Simulation summary

diffusion of the interstitial C along the Σ5 (210)[001] symmetric tilt grain boundary in fluorite NiSi2 by r²SCAN (remark: not checked against measurements) → ΔE_seg (reference: same defect in bulk NiSi2, negative = segregation favored) -2.89 eV